DFT results

SiClN(CH₃)₂(ads) → SiN(CH₃)₂(ads) + Cl(ads) on Si-terminated CoSi₂(111) / harmonic transition-state theory on optB88-vdW//rev-vdW-DF2 (remark: the same calculation in rev-vdW-DF2 missed its lab check on barriers; no saddle was found on the path) / lg(k_fwd/s⁻¹) at 200 °C 7.7 / lg(k_fwd/s⁻¹) at 300 °C 9.0 / lg(k_fwd/s⁻¹) at 400 °C 10.0 / log₁₀(k_−1/s⁻¹), reverse step, per site with θ = 1 for each reacting adsorbate, T = 300 °C 11.7